[r²SCAN+rVV10] β-Si₃N₄(0001) with surface densities of 6.0 NH₂/nm² and 6.0 NH/nm², etch step (*N)2(*NH)SiF + HF(g) + HF(g) → (*N)(*NH)SiF2 + *NH + HF(g) (HF breaking the Si-N back bond (to *N), with a second HF as the proton's relay), 1.50 nm² cell (remark: the saddle covers only part of the step): Bader charge on the reacting Si atom in the transition state = 3.27 e, Bader charge on the reacting N atom in the transition state = -1.94 e
[r²SCAN+rVV10] SiOCH model surface of methylated a-SiO₂ (2.8 Si-CH₃/nm², 1.4 OH/nm²), reaction OH* + BuPO3H2 → O2P(OH)Bu* + H2O (BuPO3H2 = butylphosphonic acid), 1.45 nm² cell (remark: one patch of a glass that a learned potential made; the slab may have a lower form): Bader charge on the reacting Si atom in the transition state = 3.36 e, Bader charge on the reacting H atom in the transition state = 0.66 e